When Zr6PdTe2 (P31m) is calculated with DFT-r2SCAN, the average DOS within approximately ±0.4 eV of the Fermi level is 0.642 states/eV per atom.
We ran DFT-r2SCAN on Sn6Ge5Si (P3m1) and found that its unit-cell edge length a is 4.305 Å and its cell length c is 21.43 Å.
When a neutral Mg vacancy defect (Va_Mg) (site 3 of 3) in Mg₆VFeO₈ (No. 123) (32-atom supercell, elemental reference states) is calculated with DFT-PBEsol, the defect formation enthalpy ΔHf is 2.10 eV.
We ran DFT-PBEsol on substitutional Cd on the Cr site (Cd_Cr) in Na₃CrH₆ (No. 148) (1 out of 7) and found that its substitution energy is 2.62 eV.